formula, symmetry, case, theory, ionization potential [eV]
CaSnSiO5, C2/c, "(11-2) surface, ending in O over O and O, from the bulk band edges", r²SCAN, 8.6
y-YPS, -, "(010)-oriented surface, terminated by half a layer of Y, with 2 O beneath, from the bulk band edges", r²SCAN, 5.4
chromic sulphate (Cr2(SO4)3), R-3, "(10-14)-oriented surface, O-terminated, with CrO2 beneath, from the bulk band edges", r2SCAN+U, 7.5
AuKS5, Ibam, "(010)-oriented surface, terminated by half a layer of K, with AuS2 beneath, from the bulk band edges", HSE, 4.9